Computed values

Q: What does HISS give for Sr2WTiO6 in C2/m (-2.4% uniaxial strain along [100], other dimensions held)?
A: The electronic density of states near the Fermi level (within about 0.2 eV) is 0.237 states/eV per atom, the elastic strain energy is 7.353 meV per atom and the uniaxial stress (tension positive) is -8.580 GPa.

Q: What does LDA (VWN) give for Mg$_{4}$Ni$_{3}$In in P4/mmm (at the lattice parameters of Mg$_{4}$Pd$_{3}$In)?
A: The electronic density of states near the Fermi level (within about 0.2 eV) is 0.530 states/eV per atom.

Q: What does WC give for HfPd$_{4}$Ga$_{3}$ in R-3m?
A: The electronic density of states near the Fermi level (within about 0.2 eV) is 0.507 states/eV per atom.

Q: What does LDA give for Ba$_{2}$GaSe in Cmcm?
A: The electronic density of states near the Fermi level (within about 0.2 eV) is 0.649 states/eV per atom.

Q: What does AM05 give for dihafnium sulfide (Hf$_{2}$S) in P6$_{3}$/mmc (-1.6% uniaxial strain parallel to [1-100]) (remark: doubtful)?
A: The electronic density of states near the Fermi level (within about 0.2 eV) is 0.483 states/eV per atom.

Task: estimate the PBEsol result for CsIrF$_{6}$ in R-3m (+1.5% uniaxial strain parallel to [0001]) (remark: doubtful: the average over energy may be far from the value at the Fermi level itself, and can even change the other way).
Answer: electronic density of states near the Fermi level (within about 0.2 eV) 0.970 states/eV per atom

Task: estimate the optPBE-vdW result for Cr$_{2}$Co$_{3}$Ir$_{3}$ in Fmmm (remark: doubtful).
Answer: electronic density of states near the Fermi level (within about 0.2 eV) 1.040 states/eV per atom, spin polarisation of the electronic states near the Fermi level 45.37 % and highest spin magnetic moment among all atomic sites 1.893 Bohr magnetons

Task: estimate the r2SCAN+rVV10 result for Hf3Mn2Ag in P4/mmm (at 15 GPa).
Answer: electronic density of states near the Fermi level (within about 0.2 eV) 0.567 states/eV per atom

Task: estimate the WC result for AgCd in Pm-3m (under biaxial strain of +2.25% in the (001) plane, other dimensions fixed).
Answer: electronic density of states near the Fermi level (within about 0.2 eV) 0.262 states/eV per atom, mean Fermi speed 14.97 10⁵ m/s, elastic strain energy 10.76 meV per atom and average in-plane stress (σ$_{xx}$ + σ$_{yy}$)/2 (tensile > 0) 3.891 GPa

Q: What does rMS-RPBEl give for SrPd2In in Pmma (+2% biaxial strain in the (001) plane)?
A: The electronic density of states near the Fermi level (within about 0.2 eV) is 0.410 states/eV per atom.

Task: estimate the optB88-vdW result for Hf$_{3}$PO in Cmcm.
Answer: electronic density of states near the Fermi level (within about 0.2 eV) 0.538 states/eV per atom

Task: estimate the PBEsol+SOC result for CsTiI$_{3}$ in P6$_{3}$/mmc.
Answer: electronic density of states near the Fermi level (within about 0.2 eV) 0.740 states/eV per atom, highest spin magnetic moment among all atomic sites 1.047 Bohr magnetons and maximum absolute local orbital moment 0.009 Bohr magnetons

Q: What does r2SCAN-L give for LaP2 in Fm-3m?
A: The electronic density of states near the Fermi level (within about 0.2 eV) is 1.134 states/eV per atom and the mean Fermi speed is 4.904 10⁵ m/s.

Task: estimate the r2SCAN result for Y$_{4}$AlP$_{5}$ in I4/m.
Answer: electronic density of states near the Fermi level (within about 0.2 eV) 0.055 states/eV per atom

Task: estimate the r2SCAN+D3(BJ) result for W$_{2}$VSe$_{4}$Te$_{2}$ in P3m1.
Answer: electronic density of states near the Fermi level (within about 0.2 eV) 0.076 states/eV per atom, spin polarisation of the electronic states near the Fermi level -83.96 % and highest spin magnetic moment among all atomic sites 1.077 Bohr magnetons

Task: estimate the BLYP result for LaFeCN in P4/nmm (under 5 GPa pressure).
Answer: electronic density of states near the Fermi level (within about 0.2 eV) 0.378 states/eV per atom

Q: What does BEEF-vdW give for orthorhombic Cu2GeSe3 in Imm2?
A: The electronic density of states near the Fermi level (within about 0.2 eV) is 0.145 states/eV per atom.

Q: What does PBEsol give for Mg$_{2}$CoAl in P6$_{3}$/mmc?
A: The electronic density of states near the Fermi level (within about 0.2 eV) is 0.776 states/eV per atom.

Task: estimate the r2SCAN result for TaMo3Ir2Co2 in Fmm2.
Answer: electronic density of states near the Fermi level (within about 0.2 eV) 0.687 states/eV per atom

Q: What does PBEsol give for MnRhCoGe in F-43m (+2% uniaxial strain parallel to [111])?
A: The electronic density of states near the Fermi level (within about 0.2 eV) is 0.280 states/eV per atom, the mean Fermi speed is 5.833 10⁵ m/s, the spin polarisation of the electronic states near the Fermi level is 87.20 %, the highest spin magnetic moment among all atomic sites is 3.333 Bohr magnetons, the MAE per atom (> 0 for easy axis) is 0.017 meV per atom and the magnetocrystalline anisotropy energy density (positive for an easy axis) is 0.210 MJ/m³.

Task: estimate the r2SCAN result for La$_{2}$Cu$_{3}$ZnSn$_{4}$ in P-4m2.
Answer: electronic density of states near the Fermi level (within about 0.2 eV) 0.294 states/eV per atom

Task: estimate the r2SCAN result for cubic tungsten monocarbide (at the lattice parameters of TaC).
Answer: electronic density of states near the Fermi level (within about 0.2 eV) 0.561 states/eV per atom

Q: What does r2SCAN give for Au$_{2}$GaSn$_{2}$ in Cmc2$_{1}$ (+2.4% uniaxial strain parallel to [010])?
A: The electronic density of states near the Fermi level (within about 0.2 eV) is 0.244 states/eV per atom, the elastic strain energy is 2.953 meV per atom and the uniaxial stress (tension positive) is 1.615 GPa.

Task: estimate the SOGGA11 result for Co$_{2}$IrNi in P4/mmm.
Answer: electronic density of states near the Fermi level (within about 0.2 eV) 1.405 states/eV per atom, mean Fermi speed 2.634 10⁵ m/s, spin polarisation of the electronic states near the Fermi level -24.72 %, highest spin magnetic moment among all atomic sites 1.661 Bohr magnetons, MAE per atom (> 0 for easy axis) -0.148 meV per atom and magnetocrystalline anisotropy energy density (positive for an easy axis) -1.927 MJ/m³

Q: What does r2SCAN give for Rb$_{2}$CuNiCl$_{6}$ in P-3m1 ((0001) plane strained biaxially by +1%) (remark: doubtful: the average over energy may be far from the value at the Fermi level itself, and can even change the other way)?
A: The electronic density of states near the Fermi level (within about 0.2 eV) is 0.482 states/eV per atom.

Q: What does mBEEF give for MoNi$_{3}$Co$_{2}$ in P-6m2?
A: The electronic density of states near the Fermi level (within about 0.2 eV) is 1.028 states/eV per atom, the spin polarisation of the electronic states near the Fermi level is -51.45 % and the highest spin magnetic moment among all atomic sites is 1.954 Bohr magnetons.

Q: What does LDA give for PdCu2Al in P4/mmm?
A: The electronic density of states near the Fermi level (within about 0.2 eV) is 0.415 states/eV per atom and the mean Fermi speed is 6.499 10⁵ m/s.

Q: What does LDA give for SnSi$_{4}$ in I-4m2 (at the lattice parameters of GeSi$_{4}$)?
A: The electronic density of states near the Fermi level (within about 0.2 eV) is 0.030 states/eV per atom.

Q: What does HSE06 give for MnNiGe in P6$_{3}$/mmc?
A: The electronic density of states near the Fermi level (within about 0.2 eV) is 0.259 states/eV per atom, the spin polarisation of the electronic states near the Fermi level is -13.89 % and the highest spin magnetic moment among all atomic sites is 3.981 Bohr magnetons.

Task: estimate the optB88-vdW result for NbWS$_{4}$ in R3m.
Answer: electronic density of states near the Fermi level (within about 0.2 eV) 0.456 states/eV per atom

Task: estimate the LDA result for Ti$_{3}$Pd$_{2}$PtGe$_{2}$Si in Amm2 (+3% uniaxial strain parallel to [001]).
Answer: electronic density of states near the Fermi level (within about 0.2 eV) 0.529 states/eV per atom

Q: What does HSE06 give for tellurium (Te) in Pm-3m?
A: The electronic density of states near the Fermi level (within about 0.2 eV) is 0.522 states/eV per atom and the mean Fermi speed is 16.93 10⁵ m/s.